compound & space group & functional & remark & formation energy [eV per atom] \\
\hline
MnGa$_{12}$ & Im$\bar{3}$, no. 204 & PBEsol & - & -0.04 \\
Ba$_{6}$O$_{5}$F & C2/m, no. 12 & HSE06 & doubtful: it includes the strain energy of another functional's geometry & -2.59 \\
HfTiAsP & P$\bar{3}$m1, no. 164 & PBEsol & - & -1.22 \\
YbAgGe & P$\bar{6}$2m, no. 189 & HSE06 & - & -0.41 \\
Li$_{8}$O$_{2}$BrCl$_{3}$ & Amm2, no. 38 & MACE-MPA-0 (machine-learned potential) & - & -1.87 \\
Cd3O2Cl2 & P21/c & LDA & doubtful: it includes the strain energy of another functional's geometry & -1.24 \\
Sc$_{3}$Au$_{2}$Zn$_{4}$ & C2/m, no. 12 & optB86b-vdW & doubtful: it includes the strain energy of another functional's geometry & -0.55 \\
SnZrS$_{3}$ & Pnma, no. 62 & PBEsol & - & -1.17 \\
orthorhombic LaInO$_{3}$ & Pnma, no. 62 & r²SCAN & - & -2.85 \\
CrPt$_{2}$Al & P4/mmm, no. 123 & MACE-MPA-0 (machine-learned potential) & - & -0.59 \\
RuB & P63/mmc & SG4 & doubtful: it includes the strain energy of another functional's geometry & -0.29 \\
Ti$_{5}$In$_{4}$Ga & P4/mmm, no. 123 & HSE06 & doubtful: it includes the strain energy of another functional's geometry & -0.29 \\
Pt$_{4}$NiAl$_{5}$ & Cmmm, no. 65 & LDA & doubtful: it includes the strain energy of another functional's geometry & -0.90 \\
SrAuP & Immm, no. 71 & PBEsol & - & -0.88 \\
Sc$_{4}$IrCo$_{2}$ & R$\bar{3}$m, no. 166 & PET-OMat-S (machine-learned potential) & - & -0.47 \\
Ti6Ga2As & P-62m & optPBE-vdW & - & -0.53 \\